Calculated properties

With r2SCAN, we obtain for Mn17Fe12 (space group I-43m) an E$_{form}$ of 0.11 eV per atom.
With r2SCAN, we obtain for Ca$_{2}$CuIn$_{3}$ (space group Cm, no. 8) an E$_{form}$ of -0.46 eV per atom.
Calculations on cubic tristrontium aluminate with r2SCAN+rVV10 yield an E$_{form}$ of -3.27 eV per atom. Experimentally, it has a formation enthalpy of -3.3303 eV/atom (298 K).
With r2SCAN+rVV10, we obtain for Mg$_{2}$Cd$_{2}$Te$_{3}$Se (space group Cmm2, no. 35) an E$_{form}$ of -0.84 eV per atom.
Calculations on V$_{4}$Mn$_{3}$Os (space group Pmmm, no. 47) with r2SCAN yield an E$_{form}$ of -0.27 eV per atom.
Calculations on Ti3SbN (space group Pm-3m) with r2SCAN yield an E$_{form}$ of -0.98 eV per atom.
With r2SCAN, we obtain for Mn6Co5Ga (space group P3m1) an E$_{form}$ of -0.18 eV per atom.
Calculations on ScAl$_{2}$CON (space group R3m, no. 160) with r2SCAN yield an E$_{form}$ of -1.83 eV per atom.